DFT results

compound & space group & system & functional & wire-grid extinction ratio at 193 nm [dB] & wire-grid transmittance at 193 nm [%] \\
\hline
Ba3RhO5 & Immm & - & Meep, on r²SCAN & 16.5 & 37 \\
Ba$_3$AlSb$_3$ (barium aluminum antimonide) & Cmce & - & Meep, on r²SCAN+rVV10 with the gap of HSE06 & 12.9 & 27 \\
intermetallic YMgCo$_2$Ni$_2$ & Imm2 & - & Meep, on r²SCAN & 11.2 & 28 \\
Zn2VO4 & P4122 & - & Meep, on r²SCAN with the gap of HSE06 & 19.5 & 38 \\
Sc$_3$VO$_6$ (scandium vanadium oxide) & R$\bar{3}$ & gap: G0W0, wavelength: 193, period: 100, width: 30, height: 150 & Meep, on r²SCAN+U with the gap of VASP's G₀W₀@r²SCAN & 16.0 & 18 \\
B2 CoAl & Pm-3m & gap: HSE06, wavelength: 193, period: 100, width: 30, height: 150 & Meep, on r²SCAN & 29.0 & 28 \\
K$_3$TiSe$_3$ (potassium titanium selenide) & P2$_1$/c & gap: HSE06, wavelength: 193, period: 100, width: 30, height: 150 & Meep, on r²SCAN+rVV10 with the gap of HSE06 & 27.7 & 32 \\
SmIrSb & Pnma & gap: HSE06, wavelength: 193, period: 100, width: 30, height: 150 & Meep, on r²SCAN+rVV10 & 26.2 & 29 \\